Calculated properties

We ran HSE06 on Pb2HfTiO6 [P-1] and found that its lattice parameter along the a axis is 3.879 angstrom, its b lattice parameter is 9.224 angstrom and its c-axis lattice parameter is 9.381 angstrom.
We ran r2SCAN on Ga2Cu4AuAgTe8 [Imm2, #44] and found that its density of states within about 0.4 eV of the Fermi energy is 0.453 states/eV per atom and its ΔH_mix relative to AuCu2GaTe4 (Amm2) and AgCu2GaTe4 (Amm2) is -0.310 meV atom⁻¹.
When the In_Mg defect (site 2 of 2) in ordered MgSn0.5Si0.5As2 [I-4, #82] (1-in-10 replacement) is calculated with LDA (remark: doubtful: it includes the strain energy of another functional's geometry), the ΔE_sub is 1.4 eV.
We ran HISS on the (010) surface of NaCdAs [Pnma] (8.9 Å film) and found that its conduction band minimum below the vacuum level is 3.4 eV.
When the (001) surface of Pt3AgCu8 [C2/m] (12.8 Å film) is calculated with vdW-DF2 (remark: doubtful), the density of states within about 0.2 eV of the Fermi energy is 0.345 states/eV per atom.
We ran PET-MAD-S 1.6+D3(BJ) (machine-learned potential) on K4In4AsP3 [P1] and found that its formation energy per atom is -0.6 eV/atom.
When LaRhNiSnAs [P4/nmm] is calculated with r2SCAN, the lattice parameter along the a axis is 4.323 angstrom, the c-axis lattice parameter is 10.35 angstrom, the density ρ is 8.488 g cm⁻³, the nearest-neighbor distance averaged over all atoms is 2.636 angstrom and the minimum distance between any two atoms is 2.450 angstrom.
We ran r2SCAN on the (10-10) surface of HgBi2 [P-3m1] (7.8 Å film) (remark: doubtful) and found that its density of states within about 0.2 eV of the Fermi energy is 0.476 states/eV per atom.
We ran r2SCAN on Na6Rb3Sb2AsO12 [I222, #23] and found that its formation energy per atom is -1.8 eV/atom.
We ran HSE06 on MoNb(100) [P4/nmm, #129] (6.8 Å thick) and found that its density of states within about 0.2 eV of the Fermi energy is 0.819 states/eV per atom.
When the Si_Ga defect in GaCr3N [R-3m, #166] (1-in-7 replacement) is calculated with r2SCAN, the ΔE_sub is -0.3 eV.
We ran r²SCAN+rVV10 on GaNiAg2F8 [Cmmm, #65] (remark: doubtful: it includes the strain energy of another functional's geometry) and found that its formation energy per atom is -2.0 eV/atom.